Simulation summary

formula	symmetry	theory	remark	result
Chevrel-phase NaMo$_{6}$Se$_{8}$	-	r2SCAN	-	magnetic moment 0.00 μB/atom
(101) beta-lead dioxide surface	-	r2SCAN	-	surface energy 0.98 J/m²
B2 ScRu	Pm-3m, #221	phonons alone in r2SCAN, at 300 K	-	electron λ$_{mfp}$ (300 K, r2SCAN) 11.2 nm
LuMoO$_{4}$	P-1, #2	r2SCAN	-	clamped-ion dielectric permittivity ε(∞) 5.56
CuMg$_{4}$O$_{5}$	I4/mmm, #139	r2SCAN	-	optical transmission window width above the lowest-energy plasmon 4.31 eV; energy width of the hyperbolic regime 1.30 eV; C* value in CIELAB colour space 8; lightness index L* 27; a* (redness/greenness) 0.00; b* -8
Pr2Pt2In	P4/mbm	r2SCAN	4f levels left out	calculated electronic band gap 0.00 eV
monoclinic strontium orthosilicate	-	G0W0 from r2SCAN (with r2SCAN's spin-orbit coupling added)	-	calculated energy difference between the lowest direct and fundamental quasiparticle gaps (G₀W₀ including spin–orbit coupling) 0.03 eV
Cu$_{2}$Al$_{2}$SeS$_{3}$	C2, #5	HSE06	-	calculated smallest direct gap 2.86 eV